Calculated properties

crystal; symmetry; system; theory; remark; calculated band gap [eV]
ordered Mg₀.₅Cd₀.₅GeAs₂; No. 17; (2,2) superlattice; PBE; doubtful: the gap is so narrow that the bands may be crossed or inverted; 0.0